First-principles data

SevenNet-l3i5 (machine-learned potential) gives monoclinic TiNbGe<sub>2</sub>Si<sub>2</sub> (space group C2) an arithmetic mean of the Voigt and Reuss shear moduli of 77.05 GPa and a VRH Young's modulus of 195.0 GPa. GFN1-xTB (tight binding) gives tetragonal CSi<sub>3</sub> (space group P-4m2) an arithmetic mean of the Voigt and Reuss shear moduli of 67.12 GPa, a VRH Young's modulus of 171.6 GPa, a c<sub>11</sub> of 220.2 GPa, a c<sub>12</sub> of 74.56 GPa, a c<sub>13</sub> of 94.58 GPa and a c<sub>33</sub> of 192.1 GPa. LDA gives trigonal Al<sub>2</sub>AsP (space group P3m1) an arithmetic mean of the Voigt and Reuss shear moduli of 42.18 GPa, a VRH Young's modulus of 108.0 GPa, a c<sub>11</sub> of 144.7 GPa, a c<sub>12</sub> of 57.59 GPa and a c<sub>13</sub> of 42.29 GPa. SevenNet-l3i5 (machine-learned potential) predicts that tetragonal RuCo<sub>2</sub>NiSi<sub>8</sub> (space group P4/mmm) has an arithmetic mean of the Voigt and Reuss shear moduli of 25.51 GPa, a VRH Young's modulus of 72.91 GPa, a c<sub>11</sub> of 196.2 GPa, a c<sub>12</sub> of 151.0 GPa, a c<sub>13</sub> of 167.9 GPa and a c<sub>33</sub> of 181.0 GPa. PBEsol predicts that SnZrO3 (space group Pm-3m) has an arithmetic mean of the Voigt and Reuss shear moduli of 77.08 GPa, a VRH Young's modulus of 200.9 GPa, a c<sub>11</sub> of 328.7 GPa, a c<sub>12</sub> of 91.17 GPa and a c<sub>44</sub> of 57.31 GPa. PBEsol predicts that trigonal GaAlP<sub>2</sub> (space group P3m1) (in the GaAlAs<sub>2</sub> lattice) has an arithmetic mean of the Voigt and Reuss shear moduli of 44.17 GPa, a VRH Young's modulus of 102.1 GPa, a c<sub>11</sub> of 113.7 GPa, a c<sub>12</sub> of 22.66 GPa and a c<sub>13</sub> of 11.67 GPa. PBEsol gives cubic Zr<sub>3</sub>TaC<sub>4</sub> (space group Pm-3m) (remark: doubtful) an arithmetic mean of the Voigt and Reuss shear moduli of 193.6 GPa. SevenNet-l3i5 (machine-learned potential) gives cubic LaLuAl<sub>2</sub>O<sub>6</sub> (space group Fm-3m) an arithmetic mean of the Voigt and Reuss shear moduli of 118.7 GPa, a VRH Young's modulus of 297.1 GPa, a c<sub>11</sub> of 324.3 GPa, a c<sub>12</sub> of 137.3 GPa, a c<sub>44</sub> of 139.2 GPa and a Poisson's ratio (Voigt–Reuss–Hill average) of 0.252. PET-OMat-S (machine-learned potential) predicts that trigonal SnSi<sub>4</sub>C<sub>5</sub> (space group P3m1) has an arithmetic mean of the Voigt and Reuss shear moduli of 154.3 GPa, a VRH Young's modulus of 359.4 GPa, a c<sub>11</sub> of 391.5 GPa, a c<sub>12</sub> of 81.07 GPa, a c<sub>13</sub> of 46.18 GPa and a c<sub>33</sub> of 478.9 GPa. optB88-vdW gives cubic AlN (space group F-43m) an arithmetic mean of the Voigt and Reuss shear moduli of 119.4 GPa, a VRH Young's modulus of 296.0 GPa, a c<sub>11</sub> of 276.0 GPa, a c<sub>12</sub> of 145.7 GPa and a c<sub>44</sub> of 179.1 GPa. When AlN (P63mc) is measured, the shear modulus is 126 GPa (ceramic, hot-pressed) and the Young's modulus is 320 GPa (ceramic, 170 W/m/K grade substrate). PET-OMat-S (machine-learned potential) gives rhombohedral NbSiC<sub>2</sub> (space group R3m) an arithmetic mean of the Voigt and Reuss shear moduli of 78.80 GPa, a VRH Young's modulus of 206.9 GPa, a c<sub>11</sub> of 323.8 GPa, a c<sub>12</sub> of 107.3 GPa, a c<sub>13</sub> of 105.2 GPa and a c<sub>33</sub> of 381.1 GPa. MACE-MPA-0 (machine-learned potential) predicts that rhombohedral SnSi<sub>3</sub> (space group R-3m) (in the GeSi<sub>3</sub> lattice) has an arithmetic mean of the Voigt and Reuss shear moduli of 22.12 GPa, a VRH Young's modulus of 62.46 GPa, a c<sub>11</sub> of 162.6 GPa, a c<sub>12</sub> of 114.0 GPa, a c<sub>13</sub> of 92.88 GPa and a c<sub>33</sub> of 146.9 GPa.